Calculated properties

Calculations on Cs₄Cd₆S₉ in P1 with r2SCAN yield a ΔH_f of -0.98 eV per atom.
Calculations on HgAl2Te4 in Pmn21 with r2SCAN yield a ΔH_f of -0.47 eV per atom.
With optB86b-vdW, we obtain for Ga₃Te₂S in C2/m a ΔH_f of -0.41 eV per atom.
Calculations on Cs₂Mg₂(SO₄)₃ in P2₁3 with r2SCAN yield a ΔH_f of -2.11 eV per atom.
Calculations on half-Heusler TaFeSb with r2SCAN yield a ΔH_f of -0.19 eV per atom.
With r2SCAN, we obtain for SRO in P6̄m2 a ΔH_f of -1.94 eV per atom.
Calculations on Hf₅AgSn₃ in P6₃/mcm with r2SCAN yield a ΔH_f of -0.36 eV per atom.
Calculations on MnNi₃Al₄ in P4/mmm with r2SCAN yield a ΔH_f of -0.58 eV per atom.
Calculations on TaCoNi₂ in Pmmn with r2SCAN yield a ΔH_f of -0.26 eV per atom.
With r2SCAN+U, we obtain for Mn₅Si₃O₁₂ in I4₁/acd a ΔH_f of -2.50 eV per atom.
Calculations on AgTaF₈ in P1̄ with r2SCAN+rVV10 yield a ΔH_f of -2.52 eV per atom.
With r2SCAN, we obtain for KNa2LaPd6B2 in R-3m a ΔH_f of -0.35 eV per atom.